crystal & space group & case & functional & remark & result & observed \\
\hline
HfSSe & C2/m & +3.6% shear strain between [010] and [100] & PET-OMat-S+D3(BJ) (machine-learned potential) & - & lowest zone-centre optic mode frequency (negative when imaginary) 54.16 1/cm & - \\
As1 Cl2 Cs1 Sr2 & P6̄m2 & +0.75% shear deformation between [0001] and [11̄00] & MACE-MPA-0 (machine-learned potential) & - & lowest zone-centre optic mode frequency (negative when imaginary) 24.40 1/cm & - \\
La1 Lu1 O3 & I4/mcm & - & SevenNet-0 (machine-learned potential) & - & lowest zone-centre optic mode frequency (negative when imaginary) -216.1 1/cm & - \\
h-BaTiO₃ & - & - & rigid-ion Morse (force field) & - & lowest zone-centre optic mode frequency (negative when imaginary) 69.02 1/cm & - \\
Mg4 P2 Se1 & P4/mmm & - & PET-OMat-S (machine-learned potential) & - & lowest zone-centre optic mode frequency (negative when imaginary) 52.97 1/cm & - \\
O4 Sn1 Ti1 & Cmmm & - & PBE & doubtful & lowest zone-centre optic mode frequency (negative when imaginary) -127.1 1/cm & - \\
Sn3SiO8 & R-3 & - & PBE & - & lowest zone-centre optic mode frequency (negative when imaginary) 96.74 1/cm & - \\
2H-SnS₂ & P3̄m1 & +3% biaxial strain parallel to (0001) & PBE+D3(BJ) & - & lowest zone-centre optic mode frequency (negative when imaginary) 188.3 1/cm & - \\
β-H₂CdO₂ & - & uniaxial strain ε = -1.5% along [0001] & r²SCAN+D3(BJ)-ATM & - & lowest zone-centre optic mode frequency (negative when imaginary) 249.0 1/cm; ε∞ (isotropic average) 3.261; n_avg (long-wavelength limit, mean over directions) 1.806; birefringence n∥ − n⊥ relative to the optic axis -0.160 & unstrained H2CdO2 (P-3m1): refractive index = 1.802 (at 589 nm, middle principal value) \\
Pt2Mo-type VNi2 & Immm & -2% uniaxial strain along [100] & PET-OMAD-S (machine-learned potential) & - & lowest zone-centre optic mode frequency (negative when imaginary) 185.1 1/cm & - \\
Mg1 O5 Zn4 & Cm & - & MACE-MPA-0 (machine-learned potential) & - & lowest zone-centre optic mode frequency (negative when imaginary) 102.0 1/cm & - \\
Cd2 S3 Zn1 & P3m1 & - & Stillinger-Weber (force field) & - & lowest zone-centre optic mode frequency (negative when imaginary) 78.61 1/cm & - \\